Task: estimate the DFT-HSE06 result for Be on Al's site next to S on N's site in wurtzite AlN [P63mc] (charge +1, spin 1/2, about Cs symmetry, nucleus: Al with 4 N at 1.89 to 1.90 Å, 2.85 Å from the atom with the most spin).
Answer: quadrupole coupling eQVzz/h of ²⁷Al 1.30 MHz, field-gradient asymmetry η 0.11, net spin on the atom (in its Voronoi cell) -0.003 electrons, net s spin on the atom (in its PAW sphere) 0.001 electrons, net p spin on the atom (in its PAW sphere) -0.002 electrons and net d spin on the atom (in its PAW sphere) -0.001 electrons

Task: estimate the DD-PBE0 on HSE06 geometries result for a Ga-for-Al substitution complexed with an Al vacancy in alpha-Al2O3 [R-3c, No. 167] (charge -1, spin 1, about C1 symmetry, nucleus: Al with 6 O at 1.89 to 1.94 Å, part of the defect, 3.74 Å from the atom with the most spin).
Answer: quadrupole coupling eQVzz/h of ²⁷Al 3.87 MHz and net spin on the atom (in its Voronoi cell) 0.000 electrons